First-principles data

Si hopping along Si³⁺-O-C(for Si⁴⁺) at a Si(110)/SiO2 interface, model D (across 32: Si-O-Si 178°)
functional: PET-MAD (a learned potential)
E_form vs. the atom in crystalline Si: 3.35 eV
energy change ΔE of the diffusion jump: -1.48 eV

Be hopping along O-Ge(for Si⁴⁺)-O in amorphous SiO2, model E (around 141: Si-O-Si 164° and 120°)
functional: PET-MAD (a learned potential)
E_form vs. the atom in crystalline Si: -0.035 eV
migration barrier: 0.913 eV

Si hopping along Si³⁺-Si³⁺-O at a Si(110)/SiO2 interface, model H (entry 10: Si-Si 2.32 Å, Si-O-Si 122°) at +4.0% strain
functional: r2SCAN (CP2K, on a learned potential's structure)
E_form vs. the atom in crystalline Si: 3.28 eV
energy change ΔE of the diffusion jump: -0.136 eV

H migration along the Si⁰-Si¹⁺-O pathway at a thick Si(001)/SiO2 interface (model H, entry 29, Si-Si bond length 2.36 Å, Si-O-Si bond angle 145°)
functional: HSE06 hybrid DFT
E_form vs. the atom in crystalline Si: -0.0614 eV
energy change ΔE of the diffusion jump: -0.126 eV
migration barrier: 0.89 eV